Computed values

- Al₄SnRhSc [P4/mmm]: r²SCAN mean density of states in a window of roughly ±0.2 eV centred on EF 0.295 states/eV per atom, Voigt–Reuss–Hill shear modulus 53.21 GPa, Hill-averaged Young's modulus 136.5 GPa, second-order elastic constant C11 202.1 GPa, second-order elastic constant C12 50.18 GPa, second-order elastic constant C13 60.06 GPa
- AgInGa5 [P4/mmm]: r²SCAN mean density of states in a window of roughly ±0.2 eV centred on EF 0.371 states/eV per atom